Nb₂Ta₂CN₃ in #139, +3% biaxial strain parallel to (001), zero out-of-plane strain by PET-OMAD-S (machine-learned potential) => energy relative to the unstrained structure 41.29 meV per atom, average in-plane stress (tensile positive) 18.98 GPa
In₆ZnGeN₈ in #156, +2.25% shear, axes [11̄00] and [0001] by GFN1-xTB (tight binding) => energy relative to the unstrained structure 0.587 meV per atom, σ_shear 0.510 GPa
GeSi₂N₄ in #74, ε_biax = -2.4% in the (001) plane by MACE-MPA-0 (machine-learned potential) => energy relative to the unstrained structure 19.84 meV per atom, average in-plane stress (tensile positive) -15.27 GPa
ordered Ga₀.₈₇₅Al₀.₁₂₅Sb in #25, ε_biax = -1.6% in the (001) plane by LDA => energy relative to the unstrained structure 4.267 meV per atom, average in-plane stress (tensile positive) -1.575 GPa
KMgAs in P4/nmm, +3% biaxial strain in the (100) plane, other dimensions held by PET-OMAD-S (machine-learned potential) => energy relative to the unstrained structure 8.971 meV per atom, average in-plane stress (tensile positive) 1.655 GPa
TiSrO₃ in #74, [100] axis strained uniaxially by -0.5% by rigid-ion Morse (force field) (remark: doubtful) => energy relative to the unstrained structure 0.247 meV per atom, uniaxial normal stress (compression negative) -1.296 GPa
Ti₂ZrBa₃O₉ in #123, ε_biax = -1.2% in the (001) plane by PBEsol => energy relative to the unstrained structure 4.712 meV per atom, average in-plane stress (tensile positive) -4.568 GPa
W₃TaC₂ in #194, ε_biax = -2.25% in the (101̄0) plane by PET-OMat-S (machine-learned potential) => energy relative to the unstrained structure 16.40 meV per atom, average in-plane stress (tensile positive) -9.459 GPa
ordered W₀.₅Mo₀.₅SSe in #187, [11̄00] axis strained uniaxially by -2% by PET-OMat-S+D3(BJ) (machine-learned potential) => energy relative to the unstrained structure 4.568 meV per atom, uniaxial normal stress (compression negative) -3.973 GPa
Ga₅InP₆ in #8, ε_biax = +1.5% in the (001) plane by PBE => energy relative to the unstrained structure 3.860 meV per atom, average in-plane stress (tensile positive) 1.863 GPa
w-BN in #186, [112̄0] axis strained uniaxially by +2% by PBEsol => energy relative to the unstrained structure 6.380 meV per atom, uniaxial normal stress (compression negative) 17.48 GPa
pretulite (ScPO₄), [110] axis strained uniaxially by -1.5% by PBEsol => energy relative to the unstrained structure 0.893 meV per atom, uniaxial normal stress (compression negative) -1.702 GPa
ordered GaAs₀.₈Sb₀.₂ in #160, [0001] axis strained uniaxially by +2.4% by GFN1-xTB (tight binding) => energy relative to the unstrained structure 3.992 meV per atom, uniaxial normal stress (compression negative) 2.129 GPa
NiPtCo₂Fe₂ in #99, +3.6% biaxial strain parallel to (001), zero out-of-plane strain by PBE (remark: doubtful) => energy relative to the unstrained structure 36.49 meV per atom
Cu2Sb in P4/nmm, -0.75% biaxial strain in the (001) plane by PET-OMAD-S (machine-learned potential) => energy relative to the unstrained structure 0.706 meV per atom, average in-plane stress (tensile positive) -0.970 GPa
Pt₇Cu in #225, [110] axis strained uniaxially by +0.5% by EAM (force field) => energy relative to the unstrained structure 0.241 meV per atom, uniaxial normal stress (compression negative) 1.062 GPa
Hg₃Mg₃Se₅S in #8, ε_biax = +1% in the (001) plane by PET-OMat-S (machine-learned potential) => energy relative to the unstrained structure 1.385 meV per atom, average in-plane stress (tensile positive) 0.788 GPa
ordered Ba₀.₅Ca₀.₅F₂ in #123, +3% biaxial strain parallel to (001), zero out-of-plane strain by PBE => energy relative to the unstrained structure 11.26 meV per atom, average in-plane stress (tensile positive) 3.687 GPa
ordered ScIn₀.₅Ga₀.₅O₃ in #164, [0001] axis strained uniaxially by +0.75% by SevenNet-l3i5 (machine-learned potential) => energy relative to the unstrained structure 0.474 meV per atom, uniaxial normal stress (compression negative) 1.602 GPa
epsilon-InSe in P-6m2, +3% biaxial strain in the (0001) plane, other dimensions held by PBE+D3(BJ) => energy relative to the unstrained structure 11.66 meV per atom, average in-plane stress (tensile positive) 2.214 GPa
wurtzite CdSe, [0001] axis strained uniaxially by -1% by PBE => energy relative to the unstrained structure 0.603 meV per atom, uniaxial normal stress (compression negative) -0.546 GPa
SnZnCu₂Se₄ in #121, [001] axis strained uniaxially by -1% by PBEsol => energy relative to the unstrained structure 0.309 meV per atom, uniaxial normal stress (compression negative) -0.409 GPa
ordered Mg₀.₇₅Cd₀.₁₂₅Zn₀.₁₂₅Se in #65, ε_biax = +0.5% in the (100) plane by LDA => energy relative to the unstrained structure 0.380 meV per atom, average in-plane stress (tensile positive) 0.709 GPa
TiO₂ in #154, ε_biax = +2.4% in the (0001) plane by GFN1-xTB (tight binding) => energy relative to the unstrained structure 3.610 meV per atom, average in-plane stress (tensile positive) 1.415 GPa